First-principles data

rev-vdW-DF2 run on RuH2(PF3)4 adsorbed on PF3-precovered Ru(0001) with 1.9 PF3 per nm², 1.59 nm² cell (remark: an adsorbed state may be short-lived; it may split as it lands) finished: shortest interfacial H–Ru bond, adsorbate H to surface Ru = 1.94 Å, max. Ru-P bond length (adsorbate) = 2.29 Å, max. F-P bond length (adsorbate) = 1.58 Å, max. Ru-H bond length (adsorbate) = 1.77 Å